Compound	Symmetry	Functional	Shear modulus [GPa]	Young's modulus [GPa]	Poisson ratio	Density [g/cm³]	Hydrostatic bulk modulus [GPa]	Universal anisotropy index	expt.
ScRh6SiAs3	P-6m2	r2SCAN	69.6	188	0.35	9.29	207	0.16	-
La2Ir2Zn	Immm	r2SCAN	23.9	66.9	0.40	11	107	1.2	-
La2Ru2Sn2C	C2/m	r2SCAN	41.5	108	0.30	7.80	86.9	0.61	-
Zr2BBi	P63/mmc	r2SCAN	57.3	147	0.28	8.39	112	0.16	-
PtScTaO6	P42nm	r2SCAN	91.6	242	0.32	8.25	225	2.2	-
La2Ir3CuAl4	P-4m2	r2SCAN	21.9	62.0	0.42	9.04	124	2.1	-
Ag5PS4Cl2	Amm2	r2SCAN	9.3	26.2	0.41	4.94	48.3	2.1	-
Pt2ZnGa3	Pmc21	r2SCAN	49.3	132	0.34	11.9	131	1.6	-
VW	Imma	r2SCAN	74.4	203	0.37	13.4	254	0.47	-
Ta3S4	C2/m	r2SCAN	72.4	182	0.25	9.13	121	0.50	-
Nb3IrPt2	P4/mmm	r2SCAN	119	309	0.30	14.8	256	1.1	-
Ba2B2O5	P-1	r2SCAN	18.0	48.3	0.34	4.40	36.6	5.9	-
C8H12N2NiO4S2	P21	r2SCAN+rVV10	9.7	24.2	0.25	1.89	15.5	0.90	-
Y6Sb2PTe3	C2/m	r2SCAN+rVV10	41.7	104	0.24	5.84	67.5	1.0	-
Zr4CN3	R-3m	r2SCAN	166	408	0.23	7.05	253	0.13	-
Sr2Ga2S5	Pbca	r2SCAN	25.1	63.3	0.26	3.71	44.0	0.30	-
CaGa2Te4	I422	r2SCAN+rVV10	17.0	43.3	0.27	5.30	31.0	1.8	-
Ni21Si2B6	Fm-3m	r2SCAN	87.3	234	0.34	8.19	250	0.00	-
VCoNiRh	Pmmm	r2SCAN	125	315	0.26	9.45	215	0.72	-
Sr2PdSi	R3m	r2SCAN+rVV10	10.2	27.1	0.33	3.93	24.1	5.1	-
V6GeP	Pm-3	r2SCAN	108	277	0.28	6.68	210	0.03	-
Ta2WMo	P4/mmm	r2SCAN	76.5	208	0.36	15.9	249	0.29	-
Ti6FePd	C2/m	r2SCAN	54.2	143	0.32	5.99	133	0.55	-
Na2NiV2O4F6·2H2O	P21/c	r2SCAN+U	26.9	68.5	0.27	3.20	48.9	0.62	-
V4Co5Sb5	I-4	r2SCAN	74.2	191	0.29	7.85	152	0.01	-
Ba3Al2As4	C2/c	r2SCAN+rVV10	18.7	49.2	0.32	4.75	44.3	3.3	Ba3Al2As4 (orthorhombic): density = 4.909 g/cm³ (200 K, from X-ray cell)
Nb12MoO33	P1	r2SCAN	68.2	180	0.32	4.53	169	1.0	-
MgIn2N2	R-3m	r2SCAN	63.1	160	0.27	6.43	115	0.57	-
AgGa(SO4)2	C2/m	r2SCAN	27.9	71.6	0.28	4.15	38.4	3.1	-
PrAuIn	P-62m	r2SCAN	29.9	79.9	0.34	10.1	82.4	3.0	-
Mg2RuGe	P63/mmc	r2SCAN	50.2	129	0.28	5.29	89.8	0.34	-
CaCo(AsO4)(OH)	P212121	r2SCAN+U	49.4	127	0.29	4.24	97.6	0.11	density = 4.24 g/cm³ (cobaltaustinite)